formula; case; functional; remark; result
the reaction SiCl2N(C(CH3)(NCH3))(CH3)* → Me-amd* + SiCl2* on Si-terminated NiSi2(111); Me-amd: N,N'-dimethylacetamidinate; RPBE//rev-vdW-DF2; -; activation energy (Ea) relative to the adsorbed reactant state 0.95 eV
surface reaction cyclo[C(CH2CH3)(O)CHCHCHCHCH](a) → CH3CH2C(O)CHCHCHCHCH(a) on the Mo(110) facet; -; optB88-vdW//rev-vdW-DF2; the same calculation in rev-vdW-DF2 missed its lab check; activation energy (Ea) relative to the adsorbed reactant state 0.50 eV
elementary step CNHC* + * → CNC* + H* on Ni(111); -; optB88-vdW//rev-vdW-DF2; the same calculation in rev-vdW-DF2 missed its lab check; activation energy (Ea) relative to the adsorbed reactant state 1.30 eV
reaction Mo(N(CH3)2)4* → Mo(N(CH3)2)3* + N(CH3)2* on Si-terminated tetragonal MoSi2(112) precovered with 15.7 Si per nm²; 1.65 nm² surface supercell; RPBE//rev-vdW-DF2; "the surface itself rearranges; the layer rearranges into a lower form than its reference; an adsorbed state may be short-lived; the barrier may be too high, as the path starts above the reactants' lowest state; the search may have missed a lower arrangement of the layer; the layer is metastable"; activation energy (Ea) relative to the adsorbed reactant state 0.58 eV
SiHI(ads) → SiI(ads) + H(ads) on Si-terminated RhSi(011) (MnP type, axes b < a < c); -; optB88-vdW//rev-vdW-DF2; the same calculation in rev-vdW-DF2 missed its lab check; activation energy (Ea) relative to the adsorbed reactant state 0.30 eV
CHC* → CH* + C* on Ni/Si-terminated NiSi(111); -; rev-vdW-DF2; "this method missed its lab check; the saddle has no imaginary mode on a rigid slab; the surface itself rearranges; the barrier may be too low, as DFT didn't follow the whole path"; activation energy (Ea) relative to the adsorbed reactant state 1.59 eV
elementary step H2O* + * → OH* + H* on Rh(111); -; r2SCAN+rVV10//rev-vdW-DF2; "the same calculation in rev-vdW-DF2 missed its lab check; the slab's lower magnetic state isn't used"; "activation energy (Ea) relative to the adsorbed reactant state 0.97 eV; apparent activation barrier, referenced to the gas-phase reactant 0.32 eV"
SiH3* dissociation to SiH2* + H* on the CoSi(100) surface exposing both Co and Si; -; optB88-vdW//rev-vdW-DF2; the same calculation in rev-vdW-DF2 missed its lab check; activation energy (Ea) relative to the adsorbed reactant state 0.25 eV
reaction CoCp(CO)2* → Co(CO)2* + (Cp)* on Si-terminated CoSi2(111); -; RPBE//rev-vdW-DF2; DFT didn't follow the whole path; "activation energy (Ea) relative to the adsorbed reactant state 0.81 eV; apparent activation barrier, referenced to the gas-phase reactant 0.86 eV"
iodine abstraction from adsorbed Al(N(CH3)2)3I by the aluminum-terminated (110) face of gamma-TiAl to leave Al(N(CH3)2)3 and I on the surface; -; rev-vdW-DF2; this method missed its lab check; activation energy (Ea) relative to the adsorbed reactant state 0.84 eV
the reaction Ru(chd)(CO)3* → Ru(cyclo[CH2CHCHCHCHCH])(CO)3* + H* on Ru(0001) precovered with 7.5 O per nm²; 1.59 nm² cell, chd: 1,3-cyclohexadiene; rev-vdW-DF2; this method missed its lab check on clean surfaces' barriers; "activation energy (Ea) relative to the adsorbed reactant state 1.16 eV; apparent activation barrier, referenced to the gas-phase reactant -1.46 eV; ΔΔE_TS (covered − clean, each vs. gas phase) 1.74 eV"
CH2NH2_ads → CH2NH_ads + H_ads step on the Ru/Si-terminated surface of CsCl-type RuSi(110); -; rev-vdW-DF2; this method missed its lab check; activation energy (Ea) relative to the adsorbed reactant state 1.31 eV
elementary step CH2CC* + * → CHCC* + H* on Co(0001); -; optB88-vdW//rev-vdW-DF2; the same calculation in rev-vdW-DF2 missed its lab check; activation energy (Ea) relative to the adsorbed reactant state 0.92 eV
reaction Ta(NH2)(Cp)* → Ta(Cp)* + NH2* on N-terminated ε-TaN(10-11); -; RPBE//rev-vdW-DF2; -; activation energy (Ea) relative to the adsorbed reactant state 0.34 eV
reaction AlH(Me-amd)* → Al(Me-amd)* + H* on Al/Co-terminated CoAl(110); Me-amd: N,N'-dimethylacetamidinate; r2SCAN+rVV10//rev-vdW-DF2; "the same calculation in rev-vdW-DF2 missed its lab check; the slab's lower magnetic state isn't used"; activation energy (Ea) relative to the adsorbed reactant state 0.07 eV
surface step CHCHCHC(ads) → CHCHCH(ads) + C(ads) on C54-phase TiSi2(111) with Si termination; -; RPBE//rev-vdW-DF2; "the surface itself rearranges; the saddle has no imaginary mode on a rigid slab; the barrier may be too low, as DFT didn't follow the whole path"; activation energy (Ea) relative to the adsorbed reactant state 1.42 eV
the reaction Al(C2H5)Cl2* → AlCl2* + C2H5* on Al/Ni-terminated NiAl(110); -; optB88-vdW//rev-vdW-DF2; the same calculation in rev-vdW-DF2 missed its lab check; "activation energy (Ea) relative to the adsorbed reactant state 0.70 eV; apparent activation barrier, referenced to the gas-phase reactant -1.00 eV"
the reaction Al(CH3)2F* → Al(CH3)2* + F* on W(110); -; r2SCAN+rVV10//rev-vdW-DF2; "the same calculation in rev-vdW-DF2 missed its lab check; a bond is so stretched that an adsorbate may be little more than its pieces"; activation energy (Ea) relative to the adsorbed reactant state 0.81 eV
elementary step IrF5* + * → IrF4* + F* on Ir(211); -; rev-vdW-DF2; this method missed its lab check; activation energy (Ea) relative to the adsorbed reactant state 0.13 eV
CH2CN* → CH2* + CN* reaction on nickel-terminated δ-Ni2Si(100) (axes b < a < c); -; optB88-vdW//rev-vdW-DF2; the same calculation in rev-vdW-DF2 missed its lab check; activation energy (Ea) relative to the adsorbed reactant state 1.13 eV
cleavage of PtCl2(CO)* into PtCl2* and CO* on PtSi(011) terminated by Si (axis convention b < a < c); -; RPBE//rev-vdW-DF2; -; activation energy (Ea) relative to the adsorbed reactant state 1.37 eV
CH3OH(ads) → CH2OH(ads) + H(ads) on Si-terminated TaSi2(10-12); -; optB88-vdW//rev-vdW-DF2; the same calculation in rev-vdW-DF2 missed its lab check; "activation energy (Ea) relative to the adsorbed reactant state 1.39 eV; apparent activation barrier, referenced to the gas-phase reactant 0.77 eV"
CH3CCH(ads) → CH3CC(ads) + H(ads) on Al-terminated Al3Ti(110); -; r2SCAN+rVV10//rev-vdW-DF2; the same calculation in rev-vdW-DF2 missed its lab check; "activation energy (Ea) relative to the adsorbed reactant state 0.96 eV; apparent activation barrier, referenced to the gas-phase reactant -1.21 eV"
cleavage of CH3OH* into CH3* and OH* on IrSi(011) terminated by Si (axis convention b < a < c); -; RPBE//rev-vdW-DF2; -; "activation energy (Ea) relative to the adsorbed reactant state 1.16 eV; apparent activation barrier, referenced to the gas-phase reactant 0.77 eV"